Benchmark for K3Fe2F7 (I4/mmm)

Lattice constant c. Measurements give 21.15 Å (Sr3Ti2O7 type). Calculations give 21.2 Å with PBE+U.

Lattice constant a. Measurements give 4.13 Å (Sr3Ti2O7 type). Calculations give 4.241 Å with PBE+U.